DFT results

compound	symmetry	system	theory	remark	result
ZrIrSb	F-43m	-	DFT (PBEsol)	without LO-TO splitting	highest zone-center phonon frequency 203 cm⁻¹
In3AlP3Sb	Pmm2	-	HSE06 hybrid DFT	-	longest distance from In to its first shell of neighbours 2.777 Å
YAgS2	P3m1	-	PET-MAD-S 1.6+D3(BJ) (machine-learned potential)	without LO-TO splitting	highest zone-center phonon frequency 326 cm⁻¹
BaIr2As2	I4/mmm	-	DFT-LDA	-	formation energy -0.61 eV per atom
In5Al2P4As3	R3m	-	DFT (PBEsol)	-	hole mass (harmonic mean over directions) 0.135 m_e; shear modulus (Hill average) 32.67 GPa; Young's modulus (Hill average) 84.18 GPa; elastic constant C11 116.1 GPa; elastic constant C12 44.20 GPa
MnGa2In6	P-62m	-	HSE06 hybrid DFT	without LO-TO splitting	highest zone-center phonon frequency 156 cm⁻¹
NbMoSe2Te2	P3m1	-	r²SCAN+rVV10	-	lowest optical phonon at the zone centre (negative if imaginary) 21.64 cm⁻¹
Ga4NP2Sb	P3m1	+2% uniaxial strain along [1-100]	HSE06 hybrid DFT	-	calculated band gap 0.00 eV
CsKCa2As2	P4mm	-	DFT (PBEsol)	-	hole mass (harmonic mean over directions) 0.707 m_e; shear modulus (Hill average) 9.05 GPa; Young's modulus (Hill average) 23.96 GPa; elastic constant C11 46.74 GPa; elastic constant C12 6.00 GPa
TiPtS2Se2	P3m1	-3% [1-100] uniaxial strain	rVV10	-	volume 21.0 Å³ per atom
RuCoAl2	Cmmm	-	GAM	-	density of states within about 0.2 eV of the Fermi level 0.715 states/eV per atom
Hg3SSeTe	Cm	fixed Cd3SSeTe cell	r2SCAN meta-GGA	without LO-TO splitting	highest zone-center phonon frequency 249 cm⁻¹
Mg2Cd3ZnS6	C222	-	r2SCAN meta-GGA	-	mean electron effective mass 0.21 electron masses
AgAlS2	P3m1	-0.5% biaxial strain in the (10-10) plane	DFT (PBEsol)	-	energy relative to the unstrained cell 0.535 meV/atom; mean in-plane stress, positive in tension -0.903 GPa
Hg2Zn3STe4	R3m	-	HSE06 hybrid DFT	-	formation energy -0.47 eV per atom
YMoGa	P4/nmm	-	SevenNet-l3i5 (machine-learned potential)	doubtful: it relaxed to a cell whose proportions differ from the given one's by over 8%	shear modulus (Hill average) 33.60 GPa; Young's modulus (Hill average) 91.33 GPa; elastic constant C11 129.9 GPa; elastic constant C12 103.6 GPa; elastic constant C13 83.62 GPa; elastic constant C33 172.5 GPa
PtNiCoAl3	P4mm	-	MACE-MPA-0 (machine-learned potential)	-	formation energy -0.73 eV per atom
VCuAl	P4/nmm	-	DFT-LDA	-	calculated band gap 0.00 eV
RuTaO4	I41md	-	DFT (PBEsol)	doubtful	elastic constant C44 105.5 GPa; Poisson's ratio (Hill average) 0.325; longitudinal speed of sound in a polycrystal 6.795 km/s; transverse speed of sound in a polycrystal 3.460 km/s; elastic Debye temperature 518.5 K
TiCoS2	P-31m	-	r2SCAN meta-GGA	doubtful: the cell and its end members may not have kept one structure	energy of mixing from TiS and CoS in the P63/mmc structure -115.5 meV/atom
CsCdTlF4	I4mm	-	DD-r²SCANH+SOC	-	calculated band gap 7.24 eV
TiCu5	Cmmm	-	EAM (force field)	doubtful: it relaxed to a cell whose proportions differ from the given one's by over 8%	shear modulus (Hill average) 24.45 GPa; Young's modulus (Hill average) 64.94 GPa; Poisson's ratio (Hill average) 0.328; longitudinal speed of sound in a polycrystal 3.512 km/s; transverse speed of sound in a polycrystal 1.777 km/s; elastic Debye temperature 251.8 K
Ti2CoAl3	R-3m	-	DFT (PBEsol)	-	density of states within about 0.2 eV of the Fermi level 1.044 states/eV per atom; shear modulus (Hill average) 99.37 GPa; Young's modulus (Hill average) 241.6 GPa; elastic constant C11 265.2 GPa; elastic constant C12 67.07 GPa; elastic constant C13 83.44 GPa
Sn3ZrS7Te	P3m1	-	optB86b-vdW	-	density of states within about 0.4 eV of the Fermi level 0.173 states/eV per atom